Simulation summary

- MoSe2, nanosheet, +1% in-plane biaxial strain: GFN1-xTB (tight binding) (remark: without LO-TO splitting) highest phonon wavenumber at q = 0 (without LO–TO splitting) 298 cm^-1
- antiperovskite Ca3NSb, uniaxially strained by -1% along [110]: PET-OMat-S (machine-learned potential) (remark: without LO-TO splitting) highest phonon wavenumber at q = 0 (without LO–TO splitting) 319 cm^-1
- NSTa2 [Amm2], uniaxially strained by +2.4% along [010]: PBEsol length of lattice vector a 5.926 angstrom, cell parameter along the b axis 9.379 angstrom, unit-cell parameter c 6.010 angstrom, volumetric mass density 12.17 g/cm^3, average nearest-neighbor distance ⟨dNN⟩ 2.161 angstrom, distance from nitrogen to the closest atom in its first coordination shell 1.973 angstrom
- Ba2O6TiZr [P4/mmm], -1.6% (110) biaxial strain: rigid-ion Morse (force field) E_strained − E_unstrained 6.960 meV per atom, average in-plane stress (tensile positive) -5.245 GPa